Simulation summary

Compound & Case & Theory & Remark & Self-interstitial formation energy E$_{f}$^SIA of W [eV] \\
\hline
W self-diffusion along the coincidence interface of W(110) with Al-terminated α-Al2O3(0001) & matched at 11:4 surface cells, rotated by 7.1°, Al2O3 strained by 3% and -3.4% & r2SCAN meta-GGA & this method missed its lab check; an idealized interface; metastable, as the host can rebuild around the defect; the cell's two interfaces act on each other across the thin layer & 0.38 \\